Calculated properties

At the GFN1-xTB (tight binding) level, 4H-germanium (+3% [0001]/[11$\bar{2}$0] shear strain) shows a calculated band gap of 0.00 eV.

At the rev-vdW-DF2 level, Pt$_4$HfTe$_{10}$ (space group C2/m, #12) (under 3 GPa) shows a calculated band gap of 0.00 eV.